WC gives Cd3O2Se (P-3m1) a volume per atom of 15.9 Å³/atom.
r2SCAN meta-GGA gives TiFeLaSrO6 (F-43m) a volume per atom of 12.0 Å³/atom.